Calculations on monoclinic lanthanum orthotantalate (space group P2$_{1}$/c) with DFT (PBEsol) yield a ΔE (vs. Pbca phase) of -21.30 meV per atom.